zinc-blende boron nitride, (Hᵢ + V_N) complex, defect charge 0, point group C3v | PBEsol at r²SCAN's lattice | d(H–B) at the defect 1.123 Å